First-principles data

MoO2(acac)2 adsorbed on Mo(110) precovered with 9.1 O per nm² (1.75 nm² cell, acac: acetylacetonate) was studied in optB88-vdW//rev-vdW-DF2 (remark: the same calculation in rev-vdW-DF2 missed its lab check on clean surfaces), where its binding energy to the surface (negative if bound) equals -5.05 eV.